First-principles data

Compound	Symmetry	Case	Theory	Remark	Result
Au$_2$Co$_2$Mo	P$\bar{3}$m1	-	DFT (r2SCAN)	-	electronic DOS in a window of about ±0.2 eV centered on the Fermi energy 0.826 states/eV per atom; spin polarization near E$_F$ -35.23 %; max. atomic spin moment m$_s$ 1.842 μ_B
CSi$_2$Ta$_2$Y	P4/mmm	fixed YMo$_2$Si$_2$C cell	optB88-vdW	-	electronic DOS in a window of about ±0.2 eV centered on the Fermi energy 0.427 states/eV per atom
CaCo2Si2	I4/mmm	on the lattice of CaAg2Si2	TM	-	electronic DOS in a window of about ±0.2 eV centered on the Fermi energy 0.562 states/eV per atom; spin polarization near E$_F$ 13.79 %; max. atomic spin moment m$_s$ 0.576 μ_B
CaMgO$_6$WY	Cm	-	hybrid DFT (HSE06)	-	electronic DOS in a window of about ±0.2 eV centered on the Fermi energy 0.239 states/eV per atom
C$_4$Hf$_2$MoZr	Pmmm	fixed Ti$_2$ZrMoC$_4$ cell	HISS	-	electronic DOS in a window of about ±0.2 eV centered on the Fermi energy 0.249 states/eV per atom
C$_2$MoNZr$_2$	P$\bar{3}$m1	-	AM05	-	electronic DOS in a window of about ±0.2 eV centered on the Fermi energy 0.347 states/eV per atom
NiO$_2$Pd	R$\bar{3}$m	-	DFT (PBEsol)	-	electronic DOS in a window of about ±0.2 eV centered on the Fermi energy 0.609 states/eV per atom; average band velocity magnitude at E$_F$ 3.116 10⁵ m/s
SSeSn$_3$	Cmcm	-	DFT (PBEsol)	-	electronic DOS in a window of about ±0.2 eV centered on the Fermi energy 0.333 states/eV per atom
NiAs-type AsTi	-	-	LAK	-	electronic DOS in a window of about ±0.2 eV centered on the Fermi energy 0.764 states/eV per atom; average band velocity magnitude at E$_F$ 3.176 10⁵ m/s
Au$_2$HgScSi$_2$	P$\bar{6}$m2	+4.5% biaxial strain in (0001), no Poisson relaxation	HLE17	-	electronic DOS in a window of about ±0.2 eV centered on the Fermi energy 0.325 states/eV per atom
ZrCo3B	Pm-3m	-	DFT (r2SCAN)	doubtful: the average over energy may be far from the value at the Fermi level itself, and can even change the other way	electronic DOS in a window of about ±0.2 eV centered on the Fermi energy 0.316 states/eV per atom
MoNb$_3$	Immm	-	DFT (LDA)	-	electronic DOS in a window of about ±0.2 eV centered on the Fermi energy 0.974 states/eV per atom; average band velocity magnitude at E$_F$ 4.746 10⁵ m/s
AuCa$_2$Pd	Amm2	-	rev-vdW-DF2	-	electronic DOS in a window of about ±0.2 eV centered on the Fermi energy 0.412 states/eV per atom; average band velocity magnitude at E$_F$ 5.625 10⁵ m/s
Cu$_2$In	C2/c	+2.4% biaxial strain in (010), no Poisson relaxation	PBEsol+D3(BJ)	-	electronic DOS in a window of about ±0.2 eV centered on the Fermi energy 0.292 states/eV per atom
Al$_3$CoCuNi	Amm2	-	DFT (r2SCAN)	-	electronic DOS in a window of about ±0.2 eV centered on the Fermi energy 0.464 states/eV per atom; orientationally averaged unscreened plasma frequency 5.131 eV; ρ × λ (directional average) 10.70 10⁻¹⁶ Ω m²
AlMoNbTi	P4mm	+3.6% shear, axes [001] and [110]	DFT (LDA)	-	electronic DOS in a window of about ±0.2 eV centered on the Fermi energy 0.472 states/eV per atom; average band velocity magnitude at E$_F$ 3.042 10⁵ m/s; elastic strain energy 5.202 meV/atom; stress in shear 2.875 GPa
BaCu$_2$	P6/mmm	fixed BaAu$_2$ cell	r2SCAN+SOC	-	electronic DOS in a window of about ±0.2 eV centered on the Fermi energy 0.378 states/eV per atom; average band velocity magnitude at E$_F$ 5.531 10⁵ m/s
BeCu2	I4/mmm	on the lattice of BeAu2	hybrid DFT (HSE06)	-	electronic DOS in a window of about ±0.2 eV centered on the Fermi energy 0.267 states/eV per atom; average band velocity magnitude at E$_F$ 10.57 10⁵ m/s
ordered Ta$_{0.5}$Nb$_{1.5}$Au	Amm2	-	vdW-DF-cx	-	electronic DOS in a window of about ±0.2 eV centered on the Fermi energy 0.641 states/eV per atom
AlPt$_4$Ti	Cmmm	-	TM	-	electronic DOS in a window of about ±0.2 eV centered on the Fermi energy 0.434 states/eV per atom
CuGeTi$_2$	P4/mmm	+1% biaxial strain in (001), no Poisson relaxation	LDA (VWN)	-	electronic DOS in a window of about ±0.2 eV centered on the Fermi energy 1.036 states/eV per atom; average band velocity magnitude at E$_F$ 2.500 10⁵ m/s
CoFe$_3$Nb$_2$	R$\bar{3}$m	-	r2SCAN-L	-	electronic DOS in a window of about ±0.2 eV centered on the Fermi energy 1.172 states/eV per atom; spin polarization near E$_F$ -14.87 %; max. atomic spin moment m$_s$ 1.486 μ_B
Ga$_2$TaV	Amm2	+1.6% biaxial strain in (001), no Poisson relaxation	rev-vdW-DF2	-	electronic DOS in a window of about ±0.2 eV centered on the Fermi energy 0.374 states/eV per atom; average band velocity magnitude at E$_F$ 3.215 10⁵ m/s
Sc6Sn2C	P-3m1	on the lattice of Sc6Sn2O	DFT (r2SCAN)	-	electronic DOS in a window of about ±0.2 eV centered on the Fermi energy 1.161 states/eV per atom
NiAs-type ScTe	P63/mmc	-	LAK	-	electronic DOS in a window of about ±0.2 eV centered on the Fermi energy 0.757 states/eV per atom
IrCu	R-3m	-	DFT (r2SCAN)	-	electronic DOS in a window of about ±0.2 eV centered on the Fermi energy 1.101 states/eV per atom; average band velocity magnitude at E$_F$ 3.855 10⁵ m/s
Hf$_4$NiSi	I422	-	optB88-vdW	-	electronic DOS in a window of about ±0.2 eV centered on the Fermi energy 1.103 states/eV per atom
CdLaAg2	R-3m	-	DFT (r2SCAN)	-	electronic DOS in a window of about ±0.2 eV centered on the Fermi energy 0.768 states/eV per atom; average band velocity magnitude at E$_F$ 4.655 10⁵ m/s
BaGa$_3$In	I$\bar{4}$m2	+3% biaxial strain in (001), no Poisson relaxation	rev-vdW-DF2	-	electronic DOS in a window of about ±0.2 eV centered on the Fermi energy 0.309 states/eV per atom; elastic strain energy 12.04 meV/atom; direction-averaged in-plane stress σ$_{ip}$ (positive for tension) 2.485 GPa
Ag$_4$AuSn	C2/m	-	DFT (PBEsol)	-	electronic DOS in a window of about ±0.2 eV centered on the Fermi energy 0.277 states/eV per atom
WV3C4	P-6m2	-	HSE12	-	electronic DOS in a window of about ±0.2 eV centered on the Fermi energy 0.428 states/eV per atom
BiLa$_2$Sb	P4/mmm	-	DFT (PBEsol)	-	electronic DOS in a window of about ±0.2 eV centered on the Fermi energy 0.136 states/eV per atom; Voigt–Reuss–Hill shear modulus 29.76 GPa; Young's modulus (Voigt–Reuss–Hill average) 75.65 GPa; elastic modulus C$_{11}$ 92.93 GPa; elastic modulus C$_{12}$ 58.48 GPa; elastic modulus C$_{13}$ 13.29 GPa